[HSE06] SrSnTeO6 [P312]: E_f = -1.8 eV/atom
[r²SCAN] AlCuHg2S4 [I-4, tetragonal]: E_f = -0.6 eV/atom
[r²SCAN] CaNbO3 [Pnma, orthorhombic]: E_f = -3.1 eV/atom
[r2SCAN+rVV10] A15 BiNb3: E_f = -0.1 eV/atom
[r²SCAN] ordered Hf0.875Ti0.125O2 [P1, triclinic]: E_f = -3.7 eV/atom
[r²SCAN] AcPt2Zn4 [P42/mnm]: E_f = -0.7 eV/atom
[r2SCAN+rVV10] AlAsCdSe [R3m, rhombohedral]: E_f = -0.7 eV/atom
[r²SCAN] La3AsS2 [Immm]: E_f = -2.2 eV/atom
[r2SCAN+D4] Y4As3 [I-43d]: E_f = -1.5 eV/atom
[HSE06] NbO8V3 [Amm2, orthorhombic]: E_f = -2.7 eV/atom
[r2SCAN+rVV10] AgMg3Se4 [I-42m, tetragonal]: E_f = -1.0 eV/atom
[HSE06+D3] Cu2BeSiTe4 [I-42m]: E_f = -0.2 eV/atom
[PBE0] BaY2O4 [Pnma]: E_f = -3.4 eV/atom
[HSE06+D3] HgTe [F-43m]: E_f = -0.2 eV/atom [measured: formation enthalpy -0.165 eV/atom (298 K)]
[r2SCANh] Cu2MgSiS4 [Pmn21]: E_f = -0.9 eV/atom
[r²SCAN] AsLa2Pt8 [P4/mmm, tetragonal]: E_f = -0.6 eV/atom
[r²SCAN] Au4Ca11In9 [Cmmm, orthorhombic]: E_f = -0.7 eV/atom
[r²SCAN] Li2MnO4Sn [Pc, monoclinic]: E_f = -1.9 eV/atom
[rev-vdW-DF2] In2Mg2Te5 [P-3m1, trigonal]: E_f = -0.5 eV/atom
[HSE06+D3] ZrSnS3 [Pnma]: E_f = -1.3 eV/atom
[B3LYP] Cu2Se3Si [Cc, monoclinic]: E_f = -0.4 eV/atom
[r²SCAN] InS4Sn2 [R-3m, rhombohedral]: E_f = -0.5 eV/atom
[r²SCAN] Ba3Pd6Tl5 [Immm, orthorhombic]: E_f = -0.5 eV/atom
[optB86b-vdW] Ca2N [R-3m]: E_f = -0.9 eV/atom